1. monoclinic HfO<sub>2</sub> (P2<sub>1</sub>/c), V<sub>Hf</sub>-Ti<sub>Hf</sub> pair: HSE06 (remark: the host may rearrange around Ti_Hf–v_Hf(-2); Ti_Hf–v_Hf can rearrange into a lower defect) total magnetization for charge state q = -2 0 Bohr magnetons